First-principles data

B6Sb [R-3m] / HSE06@PBE / calculated smallest direct gap: 3.165 eV
CsNa2NbSe4 [I-42m] / r2SCAN / volume: 33.4 Å³/atom
VO2 (vanadium dioxide) [Cmcm], +1.5% biaxial strain in the (001) plane / r2SCAN (remark: doubtful: the cells may be in different spin or electronic states, so their differences needn't come from the stated change) / strain normal to the (001) plane: -3.274 %
Y3Pd2Cd4 [C2/m] / PET-OMAD-S (machine-learned potential) / formation energy: -0.54 eV/atom
CaCoF6 [R-3m] / PET-OMat-S (machine-learned potential) / lowest optical phonon at the zone centre (negative if imaginary): -77.12 cm⁻¹
ReNi7 [Fm-3m] / SevenNet-0 (machine-learned potential) / lowest optical phonon at the zone centre (negative if imaginary): 96.21 cm⁻¹
full-Heusler LuNi2Sn / PBEsol+DMFT / largest lasting moment of a d shell in the paramagnet: 0.089 μB / largest instantaneous moment of a d shell: 0.971 μB / mass enhancement of the quasiparticles: 1.306
HfTiSSe2Te [Pm], +6.75% shear strain between [001] and [010] / r2SCAN+D3(BJ) (remark: doubtful: the cells may differ in a second way, such as a distortion that only some of them made, so their differences needn't come from the stated change) / density of states within about 0.2 eV of the Fermi level: 0.072 states/eV per atom / energy relative to the unstrained cell: 14.14 meV/atom
PbGe3 [P-4m2] / PBEsol / formation energy: 0.19 eV/atom
Ag2CaCl4 [C2/m] / MGGAC / mean electron effective mass: 0.50 m_e
InAl3Sb2As2 [R3m] / r2SCAN / formation energy: -0.34 eV/atom
Lu3Sc3Al2N [Fmm2] / PET-MAD-S 1.6 (machine-learned potential) / formation energy: -0.72 eV/atom